DFT results

- titanium(III) nitride (Fm-3m, No. 225), under a constant hydrostatic pressure of 8 GPa, in tension along [111], other stresses relaxed, stress and strain counted from the hydrostatic state: r²SCAN d(Ti–N) of the most stretched bond at tensile strain ε = 12.5% 2.154 Å, d(Ti–N) of the most stretched bond at tensile strain ε = 15% 2.169 Å, d(Ti–N) of the most stretched bond at tensile strain ε = 17.5% 2.184 Å